DFT results

With evGW0 from r²SCAN, we obtain for rock-salt CaS (space group No. 225) a minimum direct band gap (evGW0) of 5.67 eV. In experiments on CaS (Fm-3m), the smallest direct gap is 5.34 eV (NaCl structure, 2 K, at X). Calculations on RhAgZn2 (space group No. 123) with r²SCAN yield a formation enthalpy of -0.28 eV/atom. With r²SCAN, we obtain for ScCu4Al8H (space group No. 139) (NM calculation) a formation enthalpy of -0.23 eV/atom. With r²SCAN, we obtain for BaMgPF (space group No. 129) a formation enthalpy of -2.31 eV/atom. With VASP (PBE, initial state), we obtain for the F-Si(O)-Si-H dimer (+1% strain) a ΔBE(Si 2p, right atom) of -0.23 eV. With r²SCAN, we obtain for KHo(CO3)2 (space group No. 15) (remark: 4f moments left out) a magnetic moment of 0.00 μ_B/atom. Calculations on S on Cl's site in RbSn2Cl5 (space group I4/mcm) with the study of a defect (r²SCAN+rVV10, against HSE06's band edges, with one trapped carrier's self-interaction removed) yield a defect formation energy at mid-gap under the most favorable growth conditions of 0.12 eV. Calculations on wurtzite ZnS (space group No. 186) with the study of doping limits (r²SCAN, against HSE06's band edges) yield a p-type doping limit relative to the valence band maximum of -0.42 eV and an n-type Fermi-level limit below E_C of 0.22 eV. With GGA-PBEsol, we obtain for B-type CoSi2/Si (1/3 Al in plane 2, doping 3 × 10²⁰ cm⁻³) a work of separation (WoS) of 3.09 J/m² and a depth of the Fermi level E_F inside the slab's energy bands of 0.00 eV. Calculations on a (110)-oriented AcRh surface (space group No. 221) with r²SCAN+rVV10 yield a work function of 2.76 eV. Calculations on ScPd2Pb (space group No. 225) with r²SCAN+rVV10 yield a volume per atom of 18.0 Å^3/atom. Calculations on DyCuS2 (space group No. 62) with HSE (remark: 4f levels left out) yield a computed energy gap of 2.58 eV.